Compound	Symmetry	System	Method	Remark	Formation energy for EF in the middle of the band gap [eV]
In7AlP8	F-43m, cubic	Si atom occupying an Al lattice site, optimal growth conditions for forming the defect	r²SCAN+rVV10 with HSE06 band edges	-	0.25
PbSb2O6-type CaSb2O6	P-31m	interstitial O, in the growth that favours it most	r²SCAN with HSE06 band edges	-	3.12
GeSiS3	P21/c, monoclinic	Si on the Ge site, optimal growth conditions for forming the defect	r²SCAN+rVV10 with HSE06 band edges	further charges may be stable	1.58
InAsS4	I-4	S on As's site, in the growth that favours it most	r²SCAN+rVV10 with HSE06 band edges	-	1.65